Crystal	Space group	System	Method	Remark	max. power factor/τ (T = 300 K) [×10¹⁰ W/(m K² s)]	max. power factor/τ (T = 600 K) [×10¹⁰ W/(m K² s)]	max. power factor/τ (T = 900 K) [×10¹⁰ W/(m K² s)]
RbVO<sub>2</sub>(SO<sub>4</sub>)·3H<sub>2</sub>O	P2<sub>1</sub>	holes	HSE06 with spin–orbit coupling	The holes are so heavy that they may hop rather than move in bands, which the calculation assumes	2.8	2.8	2.7
scheelite-type KIO<sub>4</sub>	-	holes	r2SCAN with spin–orbit coupling	The holes are so heavy that they may hop rather than move in bands, which the calculation assumes	11	12	13